Simulation summary

Formula	Theory	Result
O2 on a monolayer of Os on Rh(111), with oxygen at 3/4 ML	BEEF-vdW (Quantum ESPRESSO)	O2 dissociation barrier 0.47 eV; O2 dissociative adsorption energy -2.70 eV
O/Pt/Ag/Pt(111) at +3.5% strain	PET-MAD (a learned potential)	O adsorption energy at 1/4 ML -2.56 eV; O adsorption energy from 1/4 to 1/2 ML -1.61 eV; O adsorption energy from 1/2 to 1 ML -0.213 eV; upright O vibration at 1/4 ML 380 cm⁻¹
O/Y(0001) adsorption system	BEEF-vdW (Quantum ESPRESSO)	O adsorption energy at 1/4 ML -6.09 eV; O adsorption energy from 1/4 to 1/2 ML -6.18 eV; change in work function at 1/4 ML 0.18 eV; upright O vibration at 1/4 ML 184 cm⁻¹
O_ads on Ru(0001) covered with one monolayer of Pt and then dosed with 1 L of O2 at 450 K	PET-MAD (a learned potential)	adsorption energy of the last O atoms -1.47 eV; mean O adsorption energy -1.47 eV
(11-22) grain boundary in Ru with a vacancy at the tight site	LDA (SIESTA, on a learned potential's structure, single-ζ)	specific resistance 0.6921 fΩ m²
O hopping along Si²⁺-O-Si⁴⁺ at a Si(001)/SiO2 interface, model B (across 20: Si-O-Si 149°) with charge +1	PET-MAD (a learned potential)	formation energy relative to the atom in crystalline Si and a host with the same charge 4.70 eV; migration barrier 0.359 eV
interfacial bismuth migration via the Si⁰-Si²⁺-O route in Si(111)/SiO2 (structural model A, entry 8, d_Si-Si = 2.41 Å, θ_Si-O-Si = 130°)	PET-MAD (a learned potential)	formation energy relative to the atom in crystalline Si 1.83 eV; energy change in the hop 0.182 eV
Ru (10-11) GB with O_i (site 1) + O_i (site 2) in a 2× supercell	LDA (SIESTA, on a learned potential's structure, single-ζ)	specific resistance 0.7424 fΩ m²
Al migration along Ge–O–Si⁴⁺ (Ge on a Si³⁺ site) at the Si(111)/SiO2 interface (model A, across bridge 40, Si–O–Si angle 159°)	PET-MAD (a learned potential)	energy change in the hop 1.61 eV; migration barrier 2.01 eV
oxygen adsorbed on Pd(111) strained by +1.5%	BEEF-vdW (Quantum ESPRESSO)	O adsorption energy at 1/4 ML -1.18 eV; O adsorption energy from 1/4 to 1/2 ML -0.689 eV; change in work function at 1/4 ML 0.63 eV; upright O vibration at 1/4 ML 401 cm⁻¹
O_ads on Pt(111) covered with one monolayer of Al	the mean of r²SCAN and BEEF-vdW	O adsorption energy at 1/4 ML -4.70 eV; O adsorption energy from 1/4 to 1/2 ML -5.02 eV; O adsorption energy from 1/2 to 1 ML -5.53 eV; change in work function at 1/4 ML 0.17 eV; upright O vibration at 1/4 ML 445 cm⁻¹; energy of swapping the top two layers under oxygen 1.3 eV/atom
O/Y/Pb/Y(0001) at -2% strain	PET-MAD (a learned potential)	O adsorption energy at 1/4 ML -7.76 eV; O adsorption energy from 1/4 to 1/2 ML -7.59 eV; O adsorption energy from 1/2 to 1 ML -7.56 eV; upright O vibration at 1/4 ML 334 cm⁻¹
Al substituting for Si on the film side of the interface between Si and amorphous Ti0.33Si0.67 (sample 1, site 3, coordinated by 5 Ti and 2 Si)	r²SCAN (VASP, relaxed, force limit: 0.01)	segregation energy from the bulk -1.15 eV; shift of the electron barrier -0.0196 eV; volume added by the dopant -0.369 Å³
C_Si at the a-Ti0.50Si0.50/Si contact (plane 4, site 1, 4 Si neighbours, wide sample 5)	a tunnelling model on r²SCAN (VASP, relaxed)	log10 of the contact resistivity in Ω cm² -9.13
B for Si in the film (site 7, with 4 Ti, 2 Ge and 2 Si as neighbours) at a contact of amorphous Ti0.33(Si,Ge)0.67 on Si0.5Ge0.5, sample 4	a tunnelling model on r²SCAN (VASP, relaxed)	log10 of the contact resistivity in Ω cm² -8.90
As for Si in plane 1 (site 2, with 2 Ge and 2 Si as neighbours) at a contact of amorphous Ti0.50(Si,Ge)0.50 on Si0.5Ge0.5, sample 11	a tunnelling model on r²SCAN (VASP, relaxed)	log10 of the contact resistivity in Ω cm² -9.32